- cubic LuScIrPt (#216): DFT (PBE) computed band gap 0.00 eV
- tetragonal Cs2PtO2 (#139): r²SCAN+rVV10 computed least direct gap 1.60 eV